- tetragonal HgFI (P-4m2, #115): LDA harmonic mean of the directional hole effective masses 0.976 m0
- monoclinic ScAlO3 (Cm, #8), -2.4% uniaxial strain along [001]: PBEsol harmonic mean of the directional hole effective masses 2.829 m0, elastic strain energy 2.896 meV atom⁻¹, uniaxial stress (tension positive) -3.133 GPa
- monoclinic YTaO4 (P21, #4), +2.25% shear strain between [001] and [010]: PBEsol harmonic mean of the directional hole effective masses 1.907 m0, elastic strain energy 1.491 meV atom⁻¹, shear stress σ_s 1.805 GPa
- orthorhombic FeS2, +1.6% uniaxial strain along [001], other dimensions held: r2SCAN harmonic mean of the directional hole effective masses 0.919 m0, elastic strain energy 2.840 meV atom⁻¹, uniaxial stress (tension positive) 4.761 GPa
- triclinic WO3 (P1, #1), -2.25% biaxial strain in the (001) plane: PBE (remark: doubtful) harmonic mean of the directional hole effective masses 3.028 m0
- monoclinic Sc2GeHfO7 (Cm, #8): mBJ (remark: doubtful) harmonic mean of the directional hole effective masses 3.784 m0
- tetragonal SnMgO2 (P4mm, #99): LDA+U (remark: doubtful) harmonic mean of the directional hole effective masses 1.677 m0
- orthorhombic SiO2 (Fddd, #70), +1% uniaxial strain along [100]: PBEsol harmonic mean of the directional hole effective masses 2.304 m0, elastic strain energy 0.468 meV atom⁻¹, uniaxial stress (tension positive) 1.244 GPa
- ordered WS1.5Se0.5, 2D form: AM05 harmonic mean of the directional hole effective masses 0.431 m0
- TaVO5 (P21/m), +1% uniaxial strain along [100]: PBEsol harmonic mean of the directional hole effective masses 2.432 m0, elastic strain energy 0.647 meV atom⁻¹, uniaxial stress (tension positive) 1.822 GPa
- orthorhombic ordered Li4Si0.5Ge0.5O4 (Amm2, #38), +1.6% uniaxial strain along [010]: PBE+D3(BJ) harmonic mean of the directional hole effective masses 2.673 m0
- trigonal ordered In0.25Al0.75P0.5As0.5 (P3m1, #156): r²SCAN+D3(BJ) harmonic mean of the directional hole effective masses 0.300 m0
- trigonal TiO2 (P3221, #154): r2SCAN (remark: doubtful) harmonic mean of the directional hole effective masses 1.740 m0 [experiment: TiO2 (anatase, I41/amd): hole mass = 0.8 m_e]
- monoclinic HfSn3S8 (C2/m, #12), +0.5% biaxial strain in the (100) plane: r²SCAN+D3(BJ) harmonic mean of the directional hole effective masses 0.730 m0, elastic strain energy 0.523 meV atom⁻¹, direction-averaged in-plane stress σ_ip (positive for tension) 0.797 GPa
- cubic ordered Al0.25Ga0.75P (P-43m, #215), +1.2% biaxial strain in the (001) plane: PBEsol harmonic mean of the directional hole effective masses 0.236 m0, elastic strain energy 2.296 meV atom⁻¹, direction-averaged in-plane stress σ_ip (positive for tension) 1.594 GPa
- monoclinic ordered Zr0.5Ti0.5O2 (C2/m, #12), +2.4% uniaxial strain along [010]: PBEsol (remark: doubtful) harmonic mean of the directional hole effective masses 2.774 m0